First-principles data

CaMnRuAs2 (I-4m2)
functional: DFT (r2SCAN)
unscreened plasma frequency: 2.83 eV
√⟨v_F²⟩: 3.50 ×10⁵ m/s
figure of merit ρ0λ: 22.7 ×10⁻¹⁶ Ω m²
smallest intraband plasma frequency: 2.36 eV
highest plasma frequency ωp in any direction: 3.03 eV
ρλ product along the best axis: 20.0 ×10⁻¹⁶ Ω m²

Sr2AgSn (P4/mmm)
functional: DFT (r2SCAN)
unscreened plasma frequency: 4.66 eV
√⟨v_F²⟩: 8.15 ×10⁵ m/s
figure of merit ρ0λ: 19.4 ×10⁻¹⁶ Ω m²
smallest intraband plasma frequency: 2.45 eV
highest plasma frequency ωp in any direction: 5.43 eV
ρλ product along the best axis: 14.2 ×10⁻¹⁶ Ω m²